FeTaSe3 (P21/m, no. 11) was studied in DFT-r2SCAN (remark: not the ground state), where its density of states within about 0.4 eV of the Fermi energy equals 0.379 states/eV per atom, its spin polarization P close to the Fermi level equals -59.71 % and its largest local magnetic moment (spin contribution) equals 2.981 μB.
K2InGaS4 (I-4, no. 82) was studied in HLE17, where its hole eff. mass (directional harmonic avg.) equals 1.159 m₀.